Calculated properties

LaPd<sub>2</sub>Al<sub>2</sub> (I4/mmm) by r²SCAN => plasma frequency ω<sub>p</sub> 5.42 eV, √⟨v_F²⟩ 5.81 ×10⁵ m/s, resistivity–mean free path product (ρλ) 10.2 ×10⁻¹⁶ Ω m², minimum unscreened plasma frequency 5.16 eV, largest principal value of ω<sub>p</sub> 5.54 eV, ρ × λ (best axis) 9.44 ×10⁻¹⁶ Ω m²
Ti8CoAu3 (P4/mmm) by r²SCAN => plasma frequency ω<sub>p</sub> 3.11 eV, √⟨v_F²⟩ 3.57 ×10⁵ m/s, resistivity–mean free path product (ρλ) 19.7 ×10⁻¹⁶ Ω m², minimum unscreened plasma frequency 1.64 eV, largest principal value of ω<sub>p</sub> 3.63 eV, ρ × λ (best axis) 14.5 ×10⁻¹⁶ Ω m²
YMnIrGe2 (I-4m2) by r²SCAN => plasma frequency ω<sub>p</sub> 2.41 eV, √⟨v_F²⟩ 3.40 ×10⁵ m/s, resistivity–mean free path product (ρλ) 31.3 ×10⁻¹⁶ Ω m²
Zr4TaIn3 (I4/mmm) by r²SCAN => plasma frequency ω<sub>p</sub> 1.87 eV, √⟨v_F²⟩ 2.92 ×10⁵ m/s, resistivity–mean free path product (ρλ) 43.0 ×10⁻¹⁶ Ω m², minimum unscreened plasma frequency 1.68 eV, largest principal value of ω<sub>p</sub> 1.95 eV, ρ × λ (best axis) 38.5 ×10⁻¹⁶ Ω m²
Nb<sub>2</sub>NiGe (P2<sub>1</sub>/m) by r²SCAN => plasma frequency ω<sub>p</sub> 3.23 eV, √⟨v_F²⟩ 2.79 ×10⁵ m/s, resistivity–mean free path product (ρλ) 14.7 ×10⁻¹⁶ Ω m², minimum unscreened plasma frequency 2.69 eV, largest principal value of ω<sub>p</sub> 4.06 eV, ρ × λ (best axis) 9.62 ×10⁻¹⁶ Ω m²
La<sub>3</sub>Pt<sub>4</sub>In<sub>4</sub> (Immm) by r²SCAN => plasma frequency ω<sub>p</sub> 3.37 eV, √⟨v_F²⟩ 4.60 ×10⁵ m/s, resistivity–mean free path product (ρλ) 21.3 ×10⁻¹⁶ Ω m², minimum unscreened plasma frequency 2.71 eV, largest principal value of ω<sub>p</sub> 4.25 eV, ρ × λ (best axis) 13.3 ×10⁻¹⁶ Ω m²
Ca<sub>2</sub>YIn (P4mm) by r²SCAN => plasma frequency ω<sub>p</sub> 2.36 eV, √⟨v_F²⟩ 3.12 ×10⁵ m/s, resistivity–mean free path product (ρλ) 31.3 ×10⁻¹⁶ Ω m², minimum unscreened plasma frequency 2.24 eV, largest principal value of ω<sub>p</sub> 2.42 eV, ρ × λ (best axis) 30.9 ×10⁻¹⁶ Ω m²
Ti<sub>6</sub>ZnBi<sub>2</sub> (P-62m) by r²SCAN => plasma frequency ω<sub>p</sub> 1.89 eV, √⟨v_F²⟩ 2.07 ×10⁵ m/s, resistivity–mean free path product (ρλ) 29.4 ×10⁻¹⁶ Ω m², minimum unscreened plasma frequency 1.23 eV, largest principal value of ω<sub>p</sub> 2.77 eV, ρ × λ (best axis) 13.8 ×10⁻¹⁶ Ω m²